Simulation summary

A Nb–N defect pair (Nb_Sn–N_O) in rutile stannic oxide in P4_2/mnm (charge 0, atom: Nb with 1 N at 1.86 Å and 5 O at 2.02 to 2.19 Å, part of the defect) was studied in r2SCAN meta-GGA, where its Bader charge of Nb (ground state) equals 2.75 e.